| compound | space group | case | measured | theory | remark | result |
|---|---|---|---|---|---|---|
| rhombohedral CuVMo3S8 | R3m | - | - | HSE06 | - | calculated band gap E_g 0.25 eV |
| cubic Ba2BiScO6 | Fm-3m | (3 1 1) surface plane | - | r2SCAN | may be polar | surface energy σ 1.12 J/m2 |
| tetragonal WPt8Cu | I4/mmm | - | - | r2SCAN | - | average volume per atom 15.0 Å^3/atom |
| tetragonal Ta6Ni16Ge3Si4 | I4/mmm | (0 0 1) surface plane, without spin polarization | - | r2SCAN | - | surface energy σ 2.57 J/m2 |
| trigonal Cs3CaSn2Br9 | P-3c1 | - | - | HSE06 with spin-orbit coupling | - | E_g,dir − E_g (HSE06+SOC) 0.00 eV; decrease in the HSE06 bandgap on including SOC 0.13 eV |
| Cu14In6Ga7IrO28 | P-3 | - | - | r²SCANh | - | average volume per atom 12.1 Å^3/atom |
| Co2Si | Pnma | (013) surface | - | RPBE | - | RPBE-calculated hydrogen adsorption energy ΔE_H* -0.59 eV; RPBE-calculated nitrogen adsorption energy ΔE_N* -0.20 eV; RPBE adsorption energy of H relative to that of N -0.39 eV |
| tetragonal ditantalum silicide | I4/mcm | interstitial O (O(i)) | - | r2SCAN | - | binding energy of an extra oxygen atom to the host lattice 2.23 eV; lattice volume expansion due to a single oxygen interstitial 8.1 Å3; total magnetic moment of the cell with one extra O atom relative to the pristine cell 0.00 μB |
| cubic RhAsSe | P213 | (1 0 0) surface plane | - | r²SCAN+rVV10 | - | IP 5.18 eV |
| rhombohedral Ti3Nb2B4C4 | R-3m | (0001) surface plane | - | PBEsol | - | work function 6.25 eV |
| KCuHfTeSe2 | Cmcm | - | - | HSE06 | - | calculated band gap E_g 0.53 eV |
| orthorhombic Li3Ti8N12 | Cmmm | (0 1 0) surface plane | - | r2SCAN | - | surface energy σ 1.05 J/m2 |
| triclinic Hf7O8N4 | P-1 | - | - | r2SCAN | - | elastic shear modulus 89 GPa; tensile modulus 235 GPa |
| cubic Ru2ZnSn | Fm-3m | (1 1 0) surface plane | - | PBEsol | - | surface energy σ 1.84 J/m2 |
| monoclinic ordered In0.5Ga1.5O3 | Cm | - | - | r2SCAN | - | elastic shear modulus 66 GPa; tensile modulus 175 GPa |
| YHO | Pnma | - | - | an optimally tuned hybrid (PBE-based) | - | tuned short-range Fock exchange fraction α 37.8 %; position variance ⟨r²⟩ − ⟨r⟩² of the tuning Wannier function 1.61 Å² |
| orthorhombic NdNiSi2 | Cmcm | (1 3 1) surface plane, without spin polarization | - | r2SCAN | - | work function 3.77 eV |
| tetragonal Pr2PdO4 | I4/mmm | - | - | r2SCAN | - | density 7.38 g/cm^3; formation energy with respect to competing phases 49 meV per atom |
| monoclinic Cu2Ga4O7 | C2/m | (5 1 1) surface plane | - | r²SCAN+U+rVV10 | - | surface energy σ 1.29 J/m2 |
| Nb3AsS6 | P63/mcm | - | - | r2SCAN | - | average volume per atom 19.0 Å^3/atom |
| trigonal Zr6CN | P-31c | (10-11) surface plane | - | r2SCAN | - | surface energy σ 1.99 J/m2 |
| monoclinic titanium dioxide | C2/m | - | TiO2 (rutile, P42/mnm): mean surface energy 2.2 J/m² (calorimetry) | r2SCAN | - | weighted surface energy of the Wulff shape 0.78 J/m2; Wulff area fraction of the main facet family 35 %; flatness of the equilibrium crystal shape 1.46; equilibrium crystal shape (ECS) elongation 1.36; ECS sphericity 0.86; nanoparticle formation energy (size 5 nm) -3.195 eV atom⁻¹ |
| Ni5Ge | Cmme | (110) surface | - | r2SCAN | on (110), next to Ni | kinetic barrier to dissociation of surface-bound H2O with the r2SCAN meta-GGA 0.91 eV; dissociative adsorption barrier of gas-phase H2O (r2SCAN) 0.43 eV; final-state energy for H2O dissociation onto adjacent sites (r2SCAN) -1.02 eV; TS energy for H2O bond scission calculated with the r2SCAN meta-GGA 0.43 eV |
| orthorhombic La9Ni5O19 | Fmm2 | - | - | HSE06 | - | formation energy from the elements -2.79 eV atom⁻¹ |
| trigonal Bi6Zn2Te4Se2S5 | P-3m1 | - | - | HSE06 | - | calculated band gap E_g 1.03 eV |
| InTiMo2O6 | Amm2 | - | - | r2SCAN | - | density 5.25 g/cm^3; formation energy with respect to competing phases 148 meV per atom; cohesion energy 5.66 eV atom⁻¹; DOS at the Fermi level 0.40 per eV per atom |
| orthorhombic MoOsIr2 | Cmcm | - | - | r2SCAN | - | average volume per atom 14.3 Å^3/atom |
| YRu2 | P63/mmc | - | - | r2SCAN | - | spin polarization ratio at the Fermi energy (absolute value) 11 % |
| orthorhombic Rb2BiNbO6 | Amm2 | - | - | r2SCAN | - | density 6.52 g/cm^3; formation energy with respect to competing phases 60 meV per atom; cohesion energy 4.66 eV atom⁻¹ |
| Mg3Ge3V2O12 | R3 | - | - | r²SCAN+U | - | highest magnetic moment on any atom 1.72 μB; spontaneous magnetization 0.00 T; energy of the lowest non-ferromagnetic order relative to the ferromagnetic state -2 meV per magnetic atom |
| rhombohedral LiIrPt3Zn3 | R-3m | - | - | r2SCAN | - | bulk modulus B_0 188 GPa |
| B-vanadium pentoxide | - | - | V2O5 (Pmmn): band gap 2.2 eV | r²SCAN+U | - | calculated band gap E_g 1.69 eV |